Simulation summary

Mg2TeSe [R3m] by HSEsol -> formation enthalpy -1.19 eV atom⁻¹
(121)-oriented ErScS3 surface [Pnma] by r²SCAN -> surface energy γ 0.74 J/m^2
LaZnPO [P4/nmm], (101) surface by r2SCAN+rVV10 -> surface energy γ 1.08 J/m^2
alpha-PdSn2 by r²SCAN -> G-modulus 33 GPa, E 89 GPa
(100)-oriented Ti2Fe4GeSi surface [P4/mmm], NSP calculation by GGA-PBEsol -> surface energy γ 3.16 J/m^2
SnAs [Pbam] by HSE -> calculated energy band gap 1.40 eV
SrSc2O4 [Cmcm], N_O by r2SCAN, against HSE06's band edges -> position of the defect's donor level below E_CBM 3.58 eV, distance of the deepest charge transition level from the closer band edge 1.79 eV, EA − EV 1.79 eV, classical carrier capture barrier ΔEb 0.52 eV, photon energy at the acceptor emission maximum 1.54 eV
Hg2In8SnSe3S13 [R3m] by r2SCAN+rVV10 -> theoretical density 5.42 g/cm^3, E_hull (compound itself excluded from the hull) 11 meV per atom, cohesive energy of the solid 3.41 eV atom⁻¹
NiAsTe [P213] by r²SCAN -> total magnetic moment per atom 0.00 μ_B/atom
FeCoAl2 [P4/mmm] by r²SCAN -> total magnetic moment per atom 0.21 μ_B/atom
Ta3Sb [P4/nmm] by r²SCAN -> total magnetic moment per atom 0.00 μ_B/atom
WReCo2P2 [Pmn21], (101) surface by r²SCAN -> surface energy γ 2.12 J/m^2